Simulation summary

| Compound | System | Theory | Remark | Result |
|---|---|---|---|---|
| the reaction Si(CH3)2(OC(CH3)(CHC(CH3)(O)))* → Si(CH3)(OC(CH3)(CHC(CH3)(O)))* + CH3* on Ru(0001) | - | harmonic transition-state theory on r²SCAN+rVV10//rev-vdW-DF2 | the same calculation in rev-vdW-DF2 missed its lab check on barriers | 200 °C forward rate constant, log10(k/s⁻¹) 10.0; 300 °C forward rate constant, log10(k/s⁻¹) 10.5; 400 °C forward rate constant, log10(k/s⁻¹) 10.9; log10(k_rev/s⁻¹) at 300 °C, per site at unit coverages 5.5 |
| reaction Mo(N(CH3)2)4* → Mo(CH3NCH2)(N(CH3)2)3* + H* on Mo(110) precovered with 4.6 NH per nm² | 1.75 nm² cell | harmonic transition-state theory on rev-vdW-DF2 | this method missed its lab check on clean surfaces' barriers; may be too fast, as any rise to the separated fragments isn't counted | 200 °C forward rate constant, log10(k/s⁻¹) 10.4; 300 °C forward rate constant, log10(k/s⁻¹) 10.8; 400 °C forward rate constant, log10(k/s⁻¹) 11.2; decadic logarithm of the reactive sticking coefficient at 300 °C in the absence of blocking by the layer 0.0 |